Calculated properties

## Sc-doped wurtzite GaN with Sc on 41.7% of cation sites, (0001) epitaxial film, -3% biaxial strain, alloy modeled by one Ga28Sc20N48 SQS
r2SCAN+rVV10 results
density (ρ): 5.025 g/cm³
effective polar phonon frequency for E ⊥ c: 561 cm⁻¹
effective polar phonon frequency along c: 512 cm⁻¹

## wurtzite GaN with Ca on 8.33% of the cation sites and Sn on 8.33% of the cation sites, stress-free, one quasi-random Ga40Ca4Sn4N48 cell
r2SCAN+rVV10 results
density (ρ): 5.885 g/cm³
effective polar phonon frequency for E ⊥ c: 523 cm⁻¹
effective polar phonon frequency along c: 482 cm⁻¹

## tetragonal (P42/nmc) Hf0.5Zr0.5O2 with Y on 6.25% of the cation sites, compensating vacancies on 1.56% of the O sites and uncompensated vacancies on 1.56% of the O sites, stress-free, one quasi-random Hf15Zr15Y2O62 cell
r2SCAN+rVV10 results
density (ρ): 8.121 g/cm³
ω_eff of the polar phonons: 201 cm⁻¹

## monoclinic (P21/c) ZrO2 with Y on 12.5% of the cation sites and compensating vacancies on 3.12% of the O sites, with the dopants filling adjacent cation planes in turn, normal to the polar phase's a axis, Zr28Y4O62 cell at its equilibrium lattice parameters
r2SCAN+rVV10 results
density (ρ): 5.662 g/cm³
ω_eff of the polar phonons: 342 cm⁻¹

## wurtzite GaN with Mg on 4.17% of the cation sites and Nb on 2.08% of the cation sites, stress-free, one quasi-random Ga45Mg2NbN48 cell
r2SCAN+rVV10 results
density (ρ): 5.984 g/cm³
effective polar phonon frequency for E ⊥ c: 549 cm⁻¹
effective polar phonon frequency along c: 520 cm⁻¹

## ZrO2 in the tetragonal P42/nmc structure with Zn replacing 3.12% of the cations, charge-balanced by vacancies on 1.56% of the O sites, zero external stress, random alloy modelled by one Zr31ZnO63 SQS
r2SCAN+rVV10 results
density (ρ): 6.036 g/cm³
ω_eff of the polar phonons: 213 cm⁻¹

## B-doped wurtzite Al0.67Sc0.33N with B on 2.08% of cation sites, zero external stress, random alloy modelled by one Al31Sc16BN48 SQS
r2SCAN+rVV10 results
density (ρ): 3.389 g/cm³
effective polar phonon frequency for E ⊥ c: 613 cm⁻¹
effective polar phonon frequency along c: 480 cm⁻¹

## Ir [Fm-3m], randomly placed interstitial O atoms, 5.8 per 100 lattice sites
GGA-PBEsol results
D_calc: 21.8 g/cm³
volume change relative to the perfect crystal with the same number of lattice sites (uncertainty at least 0.5 percentage points): 4.5 %

## polar orthorhombic ZrO2 (space group 29) with cation-site Ca at 6.25% and compensating O vacancies on 3.12% of the O sublattice, zero external stress, random alloy modelled by one Zr30Ca2O62 SQS
r2SCAN+rVV10 results
remark: the polar phase is strongly distorted
density (ρ): 5.794 g/cm³
ω_eff of the polar phonons: 257 cm⁻¹

## Ta [Im-3m], nitrogen atoms inserted at random interstitial positions, 6.0 defects per 100 lattice sites
GGA-PBEsol results
D_calc: 16.8 g/cm³
volume change relative to the perfect crystal with the same number of lattice sites (uncertainty at least 0.5 percentage points): 2.3 %

## AlNi [Pm-3m], nitrogen atoms inserted at random interstitial positions, 11.8 defects per 100 lattice sites
GGA-PBEsol results
D_calc: 5.81 g/cm³
volume change relative to the perfect crystal with the same number of lattice sites (uncertainty at least 0.5 percentage points): 8.8 %

## WSi2 [I4/mmm], nitrogen atoms inserted at random interstitial positions, 12.2 defects per 100 lattice sites
GGA-PBEsol results
remark: a cell changed shape, which a film might not allow
D_calc: 9.38 g/cm³
volume change relative to the perfect crystal with the same number of lattice sites (uncertainty at least 0.5 percentage points): 8.3 %

## polar orthorhombic HfO2 (space group 29) with cation-site Y at 6.25% and compensating O vacancies on 1.56% of the O sublattice, (001) epitaxial film, +2% biaxial strain, alloy modeled by one Hf30Y2O63 SQS
r2SCAN+rVV10 results
density (ρ): 9.855 g/cm³
ω_eff of the polar phonons: 282 cm⁻¹

## solid C12H32GeN4 (SMILES CC(C)[NH][Ge]([NH]C(C)C)([NH]C(C)C)[NH]C(C)C), molecular crystal, space group C2, 1 formula unit per primitive cell, hypothetical packing copied from the Si analogue
rev-vdW-DF2 results
mass per unit volume: 1.245 g/cm³
unit-cell length along the unique axis: 5.014 Å

## HfO2 with the monoclinic P21/c structure, Sr acceptors on 3.12% of the cation sublattice, O-site vacancies (1.56%) providing charge compensation, epitaxially strained to the (111) plane of the polar phase at -2% biaxial strain, in its own lowest-energy orientation, single Hf31SrO63 SQS
r2SCAN+rVV10 results
remark: the monoclinic phase is strongly distorted
density (ρ): 10.037 g/cm³
ω_eff of the polar phonons: 292 cm⁻¹

## polar orthorhombic (Pca21) Hf0.5Zr0.5O2 with Mg on 3.12% of the cation sites and compensating vacancies on 1.56% of the O sites, (111) film at -1% biaxial strain, one quasi-random Zr16Hf15MgO63 cell
r2SCAN+rVV10 results
density (ρ): 8.088 g/cm³
ω_eff of the polar phonons: 313 cm⁻¹

## Gd–Ce co-doped polar o-phase HfO2 (Pca2_1) with Gd on 12.5% and Ce on 6.25% of cation sites, compensated by vacancies on 3.12% of O sites, zero external stress, random alloy modelled by one Hf26Gd4Ce2O62 SQS
r2SCAN+rVV10 results
remark: the polar phase is strongly distorted
density (ρ): 9.879 g/cm³
ω_eff of the polar phonons: 269 cm⁻¹

## wurtzite GaN with Mg on 12.5% of the cation sites and compensating vacancies on 4.17% of the N sites, zero external stress, random alloy modelled by one Ga42Mg6N46 SQS
r2SCAN+rVV10 results
density (ρ): 5.538 g/cm³
effective polar phonon frequency for E ⊥ c: 541 cm⁻¹
effective polar phonon frequency along c: 508 cm⁻¹

## HfO2 with the monoclinic P21/c structure, Mg acceptors on 3.12% of the cation sublattice, O-site vacancies (1.56%) providing charge compensation, epitaxially strained to the (111) plane of the polar phase at -1% biaxial strain, in its own lowest-energy orientation, single Hf31MgO63 SQS
r2SCAN+rVV10 results
remark: the monoclinic phase is strongly distorted
density (ρ): 9.886 g/cm³
ω_eff of the polar phonons: 296 cm⁻¹

## P42/nmc tetragonal Hf0.5Zr0.5O2 containing 6.25% titanium on the metal sites, epitaxially strained to the (111) plane of the polar phase at -2% biaxial strain, in its own lowest-energy orientation, single Hf15Zr15Ti2O64 SQS
r2SCAN+rVV10 results
remark: the tetragonal cell is distorted, and is tetragonal only on average
density (ρ): 7.945 g/cm³
ω_eff of the polar phonons: 288 cm⁻¹

## MoSi2 [I4/mmm], random distribution of Mo on the Si sublattice, defect-to-lattice-site ratio 12.2:100, corresponding to 18% of the silicon positions
GGA-PBEsol results
remark: a cell changed shape, which a film might not allow
D_calc: 7.08 g/cm³
volume change relative to the perfect crystal with the same number of lattice sites (uncertainty at least 0.5 percentage points): 4.2 %

## HfO2 with the monoclinic P21/c structure, Pr acceptors on 6.25% of the cation sublattice, O-site vacancies (1.56%) providing charge compensation, zero external stress, random alloy modelled by one Hf30Pr2O63 SQS
r2SCAN+rVV10 results
density (ρ): 9.921 g/cm³
ω_eff of the polar phonons: 334 cm⁻¹

## monoclinic (P21/c) HfO2 with Yb on 12.5% of the cation sites and compensating vacancies on 3.12% of the O sites, stress-free, one quasi-random Hf28Yb4O62 cell
r2SCAN+rVV10 results
density (ρ): 9.930 g/cm³
ω_eff of the polar phonons: 342 cm⁻¹

## Al2SiO5 glass, cell size: 112 atoms, number of cells: 5
r2SCAN+rVV10 results
remark: a learned potential made the glass
density: 2.81 g/cm³

## monoclinic HfO2, space group P21/c, with Y on 6.25% and Ta on 6.25% of cation sites, epitaxially strained to the (001) plane of the polar phase at -2% biaxial strain, in its own lowest-energy orientation, single Hf28Y2Ta2O64 SQS
r2SCAN+rVV10 results
density (ρ): 10.178 g/cm³
ω_eff of the polar phonons: 360 cm⁻¹

## polar orthorhombic (Pca21) ZrO2 with Be on 3.12% of the cation sites and compensating vacancies on 1.56% of the O sites, (111) film at +2% biaxial strain, one quasi-random Zr31BeO63 cell
r2SCAN+rVV10 results
density (ρ): 5.759 g/cm³
ω_eff of the polar phonons: 277 cm⁻¹

## polar orthorhombic (Pca21) Hf0.5Zr0.5O2 with Lu on 6.25% of the cation sites and compensating vacancies on 1.56% of the O sites, (001) film at +2% biaxial strain, one quasi-random Hf15Zr15Lu2O63 cell
r2SCAN+rVV10 results
density (ρ): 8.080 g/cm³
ω_eff of the polar phonons: 284 cm⁻¹

## solid Sn(C10H22Se2)Cl4 (C10H22Se2 has SMILES CCCC[Se]CC[Se]CCCC), molecular crystal, space group C2/c, 2 formula units per primitive cell
rev-vdW-DF2 results
mass per unit volume: 2.059 g/cm³
unit-cell length along the unique axis: 11.768 Å
wavenumber of the softest optical mode at Γ: 17 cm⁻¹

## wurtzite GaN with Dy on 25% of the cation sites, stress-free, one quasi-random Ga36Dy12N48 cell
r2SCAN+rVV10 results
density (ρ): 6.966 g/cm³
effective polar phonon frequency for E ⊥ c: 500 cm⁻¹
effective polar phonon frequency along c: 436 cm⁻¹

## tetragonal (P42/nmc) HfO2 with Ce on 6.25% of the cation sites, clamped to the polar phase's (111) plane at -2% biaxial strain, in its own lowest orientation, one quasi-random Hf30Ce2O64 cell
r2SCAN+rVV10 results
remark: the tetragonal cell is distorted, and is tetragonal only on average
density (ρ): 10.022 g/cm³
ω_eff of the polar phonons: 282 cm⁻¹

## polar orthorhombic (Pca21) ZrO2 with Gd on 6.25% of the cation sites and F on 3.12% of the anion sites, zero external stress, random alloy modelled by one Zr30Gd2O62F2 SQS
r2SCAN+rVV10 results
density (ρ): 6.153 g/cm³
ω_eff of the polar phonons: 300 cm⁻¹

## LuAl2 [Fd-3m], random distribution of Lu on the Al sublattice, defect-to-lattice-site ratio 5.9:100, corresponding to 9% of the aluminum positions
GGA-PBEsol results
D_calc: 7.09 g/cm³
volume change relative to the perfect crystal with the same number of lattice sites (uncertainty at least 0.5 percentage points): 5.0 %